| Crystal | Space group | observed | Functional | Result |
|---|---|---|---|---|
| actinium iridium silicide (AcIr6Si4) | P-6m2, hexagonal | - | r²SCAN | density ρ 14.75 g/cm³; decomposition energy ΔEd (compound minus competing phases) 14 meV per atom; atomisation energy per atom 6.73 eV/atom; density of states at the Fermi level 0.30 per eV per atom |
| titanium gallium germanide (Ti12Ga3Ge) | Pmmm, orthorhombic | - | r²SCAN | density ρ 5.48 g/cm³; decomposition energy ΔEd (compound minus competing phases) 22 meV per atom; atomisation energy per atom 4.65 eV/atom; density of states at the Fermi level 0.88 per eV per atom |
| rock-salt NdTe | - | density 7.4 g/cm³ (cubic, theoretical density) | GGA-PBEsol | density ρ 7.34 g/cm³; decomposition energy ΔEd (compound minus competing phases) -50 meV per atom; density of states at the Fermi level 0.56 per eV per atom |
| YTiSbO6 | Pna21, orthorhombic | - | r²SCAN | density ρ 5.57 g/cm³; decomposition energy ΔEd (compound minus competing phases) -16 meV per atom; atomisation energy per atom 6.01 eV/atom |
| gadolinium palladium oxide (GdPd2O4) | I41/a, tetragonal | - | r²SCAN | density ρ 8.53 g/cm³; decomposition energy ΔEd (compound minus competing phases) -20 meV per atom; atomisation energy per atom 5.13 eV/atom; density of states at the Fermi level 0.46 per eV per atom |
| tetragonal Ba2YTaO6 | - | - | r²SCAN | density ρ 7.05 g/cm³; decomposition energy ΔEd (compound minus competing phases) -85 meV per atom; atomisation energy per atom 6.80 eV/atom |
| Ba16Co15SbO48 | P-1, triclinic | - | r2SCAN+U | density ρ 6.11 g/cm³; decomposition energy ΔEd (compound minus competing phases) 10 meV per atom |
| CaHf(BO3)2 | R-3, rhombohedral | - | r2SCAN+rVV10 | density ρ 5.02 g/cm³; decomposition energy ΔEd (compound minus competing phases) 4 meV per atom; atomisation energy per atom 7.10 eV/atom |
| calcium silver magnesium sulfide (CaAg4MgS4) | P-3m1, trigonal | - | r²SCAN | density ρ 5.24 g/cm³; decomposition energy ΔEd (compound minus competing phases) 66 meV per atom; atomisation energy per atom 3.55 eV/atom |
| AuCu3-type UGe3 | - | density 10.245 g/cm³ (Cu3Au type, X-ray) | r2SCAN+rVV10 | density ρ 10.14 g/cm³; decomposition energy ΔEd (compound minus competing phases) -40 meV per atom; atomisation energy per atom 4.88 eV/atom; density of states at the Fermi level 0.73 per eV per atom |
| palladium gold boride (Pd4AuB) | C2/m, monoclinic | - | r²SCAN | density ρ 12.27 g/cm³; decomposition energy ΔEd (compound minus competing phases) -15 meV per atom; atomisation energy per atom 4.58 eV/atom; density of states at the Fermi level 0.28 per eV per atom |
| LiGe2N3 | Cmc21, orthorhombic | - | r2SCAN+rVV10 | density ρ 4.90 g/cm³; decomposition energy ΔEd (compound minus competing phases) -123 meV per atom; atomisation energy per atom 4.53 eV/atom |
| copper manganese oxide (Cu7Mn11O24) | P1, triclinic | - | r2SCAN+U | density ρ 5.44 g/cm³; decomposition energy ΔEd (compound minus competing phases) 26 meV per atom; density of states at the Fermi level 0.18 per eV per atom |
| Si2Te | Cmcm, orthorhombic | - | r2SCAN+rVV10 | density ρ 3.93 g/cm³; decomposition energy ΔEd (compound minus competing phases) 53 meV per atom; atomisation energy per atom 4.05 eV/atom; density of states at the Fermi level 0.08 per eV per atom |
| Th(TeO3)2 | P21/c, monoclinic | Th(TeO3)2 (cubic): density 5.95 g/cm³ (X-ray density, powder X-ray diffraction) | r²SCAN | density ρ 6.61 g/cm³; decomposition energy ΔEd (compound minus competing phases) -32 meV per atom; atomisation energy per atom 5.19 eV/atom |
| Mg3Si4O10F2 | P-1, triclinic | - | r²SCAN | density ρ 2.80 g/cm³; decomposition energy ΔEd (compound minus competing phases) -12 meV per atom; atomisation energy per atom 6.03 eV/atom |
| magnesium indium selenide (Mg3In2Se6) | R3, rhombohedral | - | r2SCAN+rVV10 | density ρ 4.24 g/cm³; decomposition energy ΔEd (compound minus competing phases) 34 meV per atom; atomisation energy per atom 3.52 eV/atom |
| Y-Ni-In-Sn compound Y2NiIn2Sn4 | Cmmm, orthorhombic | - | r²SCAN | density ρ 7.20 g/cm³; decomposition energy ΔEd (compound minus competing phases) 18 meV per atom; atomisation energy per atom 3.90 eV/atom; density of states at the Fermi level 0.42 per eV per atom |
| copper zirconium telluride (Cu4ZrTe4) | I-42m, tetragonal | - | r2SCAN+rVV10 | density ρ 6.47 g/cm³; decomposition energy ΔEd (compound minus competing phases) 58 meV per atom; atomisation energy per atom 3.97 eV/atom |
| Ba-Al-Sn compound BaAl3Sn | I4mm, tetragonal | - | r²SCAN | density ρ 4.39 g/cm³; decomposition energy ΔEd (compound minus competing phases) 40 meV per atom; atomisation energy per atom 3.52 eV/atom; density of states at the Fermi level 0.30 per eV per atom |
| CsLaP2S6 | P21/c, monoclinic | - | r²SCAN | density ρ 3.23 g/cm³; decomposition energy ΔEd (compound minus competing phases) -22 meV per atom; atomisation energy per atom 4.12 eV/atom |
| Ga7Al(BF4)8 | I-42m, tetragonal | - | r²SCAN | density ρ 2.71 g/cm³; decomposition energy ΔEd (compound minus competing phases) 135 meV per atom; atomisation energy per atom 4.66 eV/atom |
| lutetium zirconium nitride (LuZr2N3) | P-3m1, trigonal | - | r²SCAN | density ρ 8.93 g/cm³; decomposition energy ΔEd (compound minus competing phases) 4 meV per atom; atomisation energy per atom 7.01 eV/atom; density of states at the Fermi level 0.25 per eV per atom |
| scandium indium selenide (ScIn2Se4) | R-3m, rhombohedral | - | rev-vdW-DF2 | density ρ 5.06 g/cm³; decomposition energy ΔEd (compound minus competing phases) 91 meV per atom; density of states at the Fermi level 0.56 per eV per atom |
| indium telluride (In2Te3) | P-3m1, trigonal | In2Te3 (F-43m): cohesive energy 2.72 eV per atom (heats of formation); In2Te3 (sphalerite, F-43m): density 5.8 g/cm³ (high-temperature form) | r2SCAN+rVV10 | density ρ 6.46 g/cm³; decomposition energy ΔEd (compound minus competing phases) 63 meV per atom; atomisation energy per atom 2.92 eV/atom; density of states at the Fermi level 0.37 per eV per atom |
| cesium niobium nitride (CsNbN2) | Fd-3m, cubic | - | r²SCAN | density ρ 4.79 g/cm³; decomposition energy ΔEd (compound minus competing phases) 9 meV per atom; atomisation energy per atom 5.17 eV/atom |
| Sc2SiTe | R-3m, rhombohedral | - | GGA-PBEsol | density ρ 4.60 g/cm³; decomposition energy ΔEd (compound minus competing phases) 89 meV per atom; density of states at the Fermi level 0.21 per eV per atom |
| B20 RuGe | P213, cubic | - | r2SCAN+rVV10 | density ρ 10.19 g/cm³; decomposition energy ΔEd (compound minus competing phases) 3 meV per atom; atomisation energy per atom 5.66 eV/atom |
| IrVSb4C6O6F26 | P1, triclinic | - | r2SCAN+rVV10 | density ρ 3.49 g/cm³; decomposition energy ΔEd (compound minus competing phases) 164 meV per atom; atomisation energy per atom 4.47 eV/atom |
| nickel tungsten oxide (NiWO4) | P2/c, monoclinic | - | r2SCAN+U | density ρ 7.91 g/cm³; decomposition energy ΔEd (compound minus competing phases) -62 meV per atom |
| zinc tin oxide (Zn2Sn3O8) | P63mc, hexagonal | - | r²SCAN | density ρ 6.49 g/cm³; decomposition energy ΔEd (compound minus competing phases) 84 meV per atom; atomisation energy per atom 4.44 eV/atom |
| Ir2Zn5 | C2/c | - | r²SCAN | density ρ 12.06 g/cm³; decomposition energy ΔEd (compound minus competing phases) 54 meV per atom; atomisation energy per atom 3.33 eV/atom; density of states at the Fermi level 0.20 per eV per atom |